Calculated properties

formula  functional  remark  result
gas-phase dissociative electron attachment e⁻ + SiMe(SiH3) → Si(SiH3) + CH3⁻  B2GP-PLYP-D3(BJ)//ωB97X-D3(BJ)  not checked against measurements  thermochemical threshold at 0 K 3.02 eV
reaction C6H6* → cyclo[CCHCHCHCHCH]* + H* on Al-terminated γ-TiAl(110)  optB88-vdW//rev-vdW-DF2  not checked against measurements  reaction energy with each species adsorbed separately 0.23 eV